First-principles data

AFQMC on cohesion (with the RPA's size correction) run on rock-salt SrO in Fm-3m finished: AFQMC cohesive energy = 5.21 eV atom⁻¹, correlation fraction of the cohesive energy (E_coh^corr/E_coh) = 36 % [experiment: cohesive energy 247 kcal/mol (298 K)]
AFQMC on cohesion (with the RPA's size correction) run on cubic CaSr3O4 in Pm-3m finished: AFQMC cohesive energy = 5.26 eV atom⁻¹, correlation fraction of the cohesive energy (E_coh^corr/E_coh) = 36 %
AFQMC on cohesion (with the RPA's size correction) run on cubic sodium magnesium fluoride finished: AFQMC cohesive energy = 4.59 eV atom⁻¹, correlation fraction of the cohesive energy (E_coh^corr/E_coh) = 25 %
AFQMC on cohesion (with the RPA's size correction) run on half-Heusler lithium zinc nitride finished: AFQMC cohesive energy = 3.02 eV atom⁻¹, correlation fraction of the cohesive energy (E_coh^corr/E_coh) = 54 %
AFQMC on cohesion (with the RPA's size correction) run on Mg2C in Fm-3m finished: AFQMC cohesive energy = 3.41 eV atom⁻¹, correlation fraction of the cohesive energy (E_coh^corr/E_coh) = 40 %
AFQMC on cohesion (with the RPA's size correction) run on Ni2In-type CaH2 in P63/mmc finished: AFQMC cohesive energy = 2.74 eV atom⁻¹, correlation fraction of the cohesive energy (E_coh^corr/E_coh) = 27 % [experiment: CaH2 (Pnma): cohesive energy 2.75 eV per atom]
AFQMC on cohesion (with the RPA's size correction) run on tetragonal CuCsH4 in P4/mmm finished: AFQMC cohesive energy = 2.18 eV atom⁻¹, correlation fraction of the cohesive energy (E_coh^corr/E_coh) = 44 %
AFQMC on cohesion (with the RPA's size correction) run on rhombohedral SrGeB2O6 in R-3 finished: AFQMC cohesive energy = 6.06 eV atom⁻¹, correlation fraction of the cohesive energy (E_coh^corr/E_coh) = 31 %